First-principles data

We ran r²SCAN on an O atom (bonded to 1 In, 1 Ga and 1 Zn; 2.67 Å from the defect) at an O vacancy (charge +2; the missing O was bonded to 2 In and 2 Zn; nearest metals In at 2.2 Å, In at 2.4 Å, Zn at 2.7 Å, Zn at 2.9 Å and Zn at 3.1 Å) in a-InGaZnO<sub>4</sub> (cooling rate 270 K/ps) (remark: such values missed their lab check; a learned potential made the glass) and found that its quadrupole coupling C_Q of ¹⁷O is 5.97 MHz and its field-gradient asymmetry η is 0.46.